DFT results

Mg3Se2Te [Cc, monoclinic], (010) surface, 13.0 Å thin film
functional: DFT-r2SCAN
IP: 6.33 eV

AlBN2 [P-4m2], (100) surface, 4.2 Å film
functional: DFT-HSE06
IP: 6.10 eV

Mg2Cd3S3Te2 [R3m, rhombohedral], (11-20) surface, 8.5 Å thin film
functional: DFT-r2SCAN
IP: 5.79 eV

MnS2O6F2 [P-3, trigonal], atomically thin sheet, layer count 3
functional: r2SCAN+rVV10
IP: 6.48 eV

Ti2GeO6 [C2/c, monoclinic], (001) surface, 10.1 Å thin film
functional: DFT-r2SCAN
IP: 7.80 eV

NaSbS2, thin film exposing the (001) face, thickness ≈ 11 Å, Tl substituted for the outermost Na
functional: HSEsol
IP: 4.45 eV

Pb2AuI7 [P-1], (100) surface, 12.9 Å film
functional: PBEsol+D3(BJ)
IP: 5.65 eV

In2S3 [Fddd, orthorhombic], (010) surface, 10.7 Å thin film
functional: HISS
IP: 6.95 eV

Cs2SrZn2S4 [C2/m], (010) surface, 6.1 Å film
functional: r2SCAN+D3(BJ)-ATM
IP: 3.58 eV

CdZnO2 [Cmc2_1, orthorhombic], (010) surface, 12.6 Å thin film
functional: DFT-r2SCAN
IP: 5.53 eV

CrSbSe [P2_13, cubic], (001) surface, 6.3 Å thin film
functional: DFT-r2SCAN
IP: 4.90 eV

Fr2Zn2Te3 [C2/m, monoclinic], (010) surface, 8.9 Å thin film
functional: r2SCAN+D3(BJ)
remark: doubtful: the cells may differ in a second way, such as a distortion that only some of them made, so their differences needn't come from the stated change
IP: 4.54 eV